First-principles data

CaY2S4 (Fd-3m) by r2SCAN meta-GGA → calculated density 3.04 g cm⁻³, energy relative to the most stable decomposition products 43 meV per atom, cohesive energy E$_{c}$ 5.54 eV/atom; vs expt.: CaY2S4 (Yb3S4 type, Pnma): density = 3.48 g/cm³ (low-temperature modification, X-ray)
Li2NiPtO4 (Imma) by r2SCAN+U → V/N 9 A^3/atom
CuSi2P3 (Cmc21) by r2SCAN meta-GGA → V/N 18 A^3/atom
CsInSe2 (I-42d) by r2SCANh → theoretical E$_{g}$ (direct) 2.40 eV, calculated density 4.65 g cm⁻³
rhombohedral bismuth(III) fluoride (R$\bar{3}$) by HSE06+D3 → theoretical E$_{g}$ (direct) 6.35 eV, calculated density 7.12 g cm⁻³, energy relative to the most stable decomposition products 112 meV per atom; vs expt.: BiF3 (phase not stated): density = 8.3 g/cm³
Mg2Zn3Si (P63/mmc) by r2SCAN meta-GGA → net magnetic moment μ 0.0 Bohr magnetons per atom
monoclinic FeOsSi$_{2}$V$_{4}$ (Pm) by r2SCAN meta-GGA → net magnetic moment μ 0.0 Bohr magnetons per atom
hexagonal CdEuSn (P6$_{3}$mc) by r2SCAN meta-GGA → shear modulus of elasticity 33.5 GPa, Young's modulus E 81 GPa